Simulation summary

VCuOTe in P4/nmm, #129 was studied in MS2, where its electronic density of states near the Fermi level (within about 0.2 eV) equals 0.270 states/eV per atom, its DOS spin polarization near E_F equals 68.39 % and its largest on-site spin moment equals 1.972 μB.